Calculated properties

* Al₃InSb₄ [#121], biaxial ε∥ = -1%, (100) plane: r2SCAN meta-GGA c lattice constant 12.40 angstrom, theoretical density 4.657 g/cm³, average nearest-neighbor distance 2.682 angstrom, distance from indium to the closest atom in its first coordination shell 2.811 angstrom, longest center-to-vertex distance in the In coordination polyhedron 2.811 angstrom, strain perpendicular to the (100) plane 0.961 %
* N₆Zn [#5]: r2SCAN meta-GGA (remark: doubtful: two programs disagree under PBEsol) c lattice constant 7.189 angstrom
* F₆KPtRb [#149]: HSE06 hybrid DFT (remark: doubtful: two programs disagree under PBEsol) c lattice constant 5.553 angstrom
* ScTl2InCl6 [R3], +1.5% uniaxial strain along [1-100]: DFT (PBEsol) c lattice constant 18.36 angstrom, theoretical density 4.260 g/cm³, average nearest-neighbor distance 2.666 angstrom, distance from thallium to the closest atom in its first coordination shell 3.135 angstrom, longest center-to-vertex distance in the Tl coordination polyhedron 3.274 angstrom, mean transverse normal strain -0.821 %
* BaPtSiSr [#160]: r2SCAN meta-GGA (remark: doubtful: two programs disagree under PBEsol) c lattice constant 25.90 angstrom
* D019 Fe₃Ga [#194], biaxial ε∥ = -1.6%, (101̄0) plane: DFT (PBEsol) c lattice constant 4.046 angstrom, theoretical density 8.689 g/cm³, average nearest-neighbor distance 2.444 angstrom, distance from iron to the closest atom in its first coordination shell 2.407 angstrom, longest center-to-vertex distance in the Fe coordination polyhedron 2.670 angstrom, strain perpendicular to the (101̄0) plane 1.402 %
* AsSSn₂ [#166], uniaxial strain ε = -3.6% along [112̄0]: DFT (PBEsol) c lattice constant 20.15 angstrom, theoretical density 6.199 g/cm³, average nearest-neighbor distance 2.829 angstrom, distance from tin to the closest atom in its first coordination shell 2.826 angstrom, longest center-to-vertex distance in the Sn coordination polyhedron 2.913 angstrom, mean transverse normal strain 1.333 %
* GeHf₂ [#140], uniaxial strain ε = +3% along [100]: r2SCAN meta-GGA c lattice constant 5.248 angstrom, theoretical density 12.18 g/cm³, average nearest-neighbor distance 2.763 angstrom, distance from hafnium to the closest atom in its first coordination shell 2.832 angstrom, longest center-to-vertex distance in the Hf coordination polyhedron 3.631 angstrom, mean transverse normal strain -0.640 % [measured: unstrained GeHf2 (CuAl2 type, I4/mcm): a = 6.574, c = 5.361 Å]